Computed values

At the G0W0 from r2SCAN, with spin-orbit coupling where it matters, at 300 K level, CuAu-ordered InGaP2 [#115] (start: r²SCAN, carriers: holes) shows a DOS mass of holes mdh from G0W0 quasiparticle bands of 0.51 m0.